DFT results

| compound | space group | case | functional | remark | formation energy [eV atom⁻¹] |
|---|---|---|---|---|---|
| Zn<sub>3</sub>Hg<sub>2</sub>SnTe<sub>6</sub> | C2 | - | TM | doubtful: it includes the strain energy of another functional's geometry | -0.15 |
| ZnLiNaTe<sub>2</sub> | I-4m2 | - | LDA | - | -0.70 |
| Zn<sub>2</sub>Ni<sub>4</sub>IrCoC<sub>2</sub> | I4/mmm | - | rMS-RPBEl | - | 0.02 |
| NiMnS<sub>2</sub> | R-3m | - | PBEsol | - | -0.36 |
| ScSbLa<sub>2</sub>O<sub>6</sub> | R3 | - | PBEsol | - | -2.96 |
| Ni<sub>2</sub>Ca<sub>2</sub>O<sub>5</sub> | P4/mmm | - | HSE06 | - | -1.76 |
| CuSiP<sub>2</sub> | I-42d | - | r2SCAN-L | doubtful: it includes the strain energy of another functional's geometry | -0.15 |
| Cu<sub>2</sub>AgCl<sub>4</sub> | P-42m | - | r²SCAN | - | -0.64 |
| In<sub>5</sub>AgAu<sub>3</sub> | I-4m2 | - | WC | doubtful: it includes the strain energy of another functional's geometry | -0.21 |
| SiH3BrClF | Pnma | - | r2SCAN+rVV10 | - | -0.64 |
| SrAuSn2 | Cmcm | - | vdW-DF-cx | doubtful: it includes the strain energy of another functional's geometry | -0.59 |
| Ti<sub>5</sub>ScN<sub>6</sub> | C2/m | - | PET-MAD-S 1.6 (machine-learned potential) | - | -2.03 |
| SrHfS3 | I4/mcm | - | PBEsol | - | -1.82 |
| BiSrPbSbO<sub>6</sub> | F-43m | - | vdW-DF-cx | - | -1.63 |
| Ni<sub>2</sub>CrMg<sub>5</sub>O<sub>8</sub> | P4/mmm | - | PBEsol | - | -2.05 |
| Zr2V2B3 | C2/m | - | r²SCAN | - | -0.38 |
| NiZr<sub>2</sub>AsP | P6<sub>3</sub>/mmc | - | r²SCAN | - | -1.31 |
| Ni<sub>2</sub>PtPdHf<sub>4</sub>Si<sub>4</sub> | Pm | - | r²SCAN | - | -0.87 |
| Ni<sub>5</sub>Co<sub>6</sub>Ir | Cmmm | - | N12 | doubtful: it includes the strain energy of another functional's geometry | 0.02 |
| AlInPSb | P3m1 | - | revTPSS | - | -0.09 |
| Hf4MnPd3 | P4/mmm | - | HSE06 | - | -0.43 |
| Cu<sub>3</sub>Ti<sub>2</sub>Hf<sub>2</sub> | P3m1 | - | r2SCAN+SOC | doubtful: it includes the strain energy of another functional's geometry | -0.05 |
| Cd5SSeTe3 | R3m | - | PET-MAD-S 1.6 (machine-learned potential) | - | -0.63 |
| Mo3Ru3AgAl | Pmm2 | - | PBEsol | - | 0.17 |
| Sb<sub>4</sub>Te<sub>3</sub> | R-3m | - | LDA+SOC | - | -0.08 |
| MgRb<sub>2</sub>Po<sub>2</sub> | Ibam | - | PET-MAD-S 1.6 (machine-learned potential) | - | -1.09 |
| In<sub>3</sub>CuSb<sub>2</sub>Se<sub>2</sub> | P-4m2 | - | WC | doubtful: it includes the strain energy of another functional's geometry | -0.18 |
| C12H12Cl4AgN2 | P-1 | - | HSE06+D3(BJ) | doubtful: it includes the strain energy of another functional's geometry | -0.17 |
| CaLi<sub>2</sub>AsP | Fmm2 | Fmm2 ordered phase | PBEsol | doubtful: it relaxed to a cell whose proportions differ from the given one's by over 8% | -0.81 |
| HfCdN<sub>2</sub> | P3m1 | - | HSE06 | - | -0.83 |
| PbZrSr<sub>2</sub>O<sub>6</sub> | Pmma | - | r²SCAN | - | -2.76 |
| Y<sub>2</sub>MgSiN<sub>4</sub> | I-42m | - | SevenNet-0 (machine-learned potential) | - | -1.22 |